First-principles data

formula; space group; case; functional; remark; result
MgGa2SeSTe2; P1; -; MACE-MPA-0 (machine-learned potential); -; "transverse sound velocity v_t of the polycrystalline aggregate 1.938 km s⁻¹; Debye temperature from elastic constants 209.1 K"
BeMg2Zn2Te5; R3m; +2.4% uniaxial strain along [1-100]; GGA-PBEsol; without LO-TO splitting; highest-frequency Γ mode without LO–TO splitting 469 cm^-1
BaAgAsSe3; P21/m; -; GGA-PBEsol; without LO-TO splitting; highest-frequency Γ mode without LO–TO splitting 213 cm^-1
NiSc₂S₄; C2/m; -; rVV10; "not the ground state; doubtful"; electron effective mass 4.51 mₑ
Ti₃InC₂; P6₃/mmc; -; r²SCAN; -; electron-phonon resistivity at 300 K 14.7 uOhm cm
CrMnAl; I4mm; -; HISS; -; "average DOS within approximately ±0.2 eV of the Fermi level 0.406 states/eV per atom; mean magnitude of the group velocity on the Fermi surface 4.018 10⁵ m/s; modulus of rigidity (Hill average) 153.1 GPa; modulus of elasticity (Hill average) 369.6 GPa; elastic modulus C11 429.4 GPa; elastic modulus C12 81.47 GPa"
LaCu₂Zn₂; I4/mmm; (110) biaxial strain, ε_∥ = +3%, ε_⊥ = 0; r²SCAN; -; "average nearest-neighbour interatomic distance 2.679 Å; shortest Zn–neighbor distance in the first coordination shell 2.557 Å; distance from Zn to its farthest first-shell neighbor 2.557 Å"
Ru₂CuPtO₈; Immm; biaxially strained by -1.5% in the (100) plane; HSE06; -; calculated band-gap energy 0.00 eV